{"compound": "HgGeTe", "space_group": "P3m1, no. 156", "system": "T = 300 K", "method": "r2SCAN+rVV10", "frequency below which heat is carried (50%) [cm-1]": 31, "frequency below which heat is carried (90%) [cm-1]": 127}
{"compound": "MgFeGaO4", "space_group": "Imma", "system": "at 300 K", "method": "r2SCAN+U", "frequency below which heat is carried (50%) [cm-1]": 74, "frequency below which heat is carried (90%) [cm-1]": 141}
{"compound": "C49 titanium disilicide", "system": "T = 600 K", "method": "r2SCAN", "frequency below which heat is carried (50%) [cm-1]": 198, "frequency below which heat is carried (90%) [cm-1]": 303}
{"compound": "NiLa₆Ge₂S₁₄", "space_group": "P3, no. 143", "system": "T = 300 K", "method": "r2SCAN", "frequency below which heat is carried (50%) [cm-1]": 35, "frequency below which heat is carried (90%) [cm-1]": 66}